First-principles data

1H-CaAlSi in P-6m2, element: Ca; r2SCAN+rVV10; Vzz(Ca): 0.68 10²¹ V/m²; calcium quadrupole asymmetry parameter: 0.00; magnitude of the ⁴³Ca quadrupole coupling constant (QCC): 0.67 MHz; highest ⁴³Ca zero-field quadrupole resonance frequency: 0.14 MHz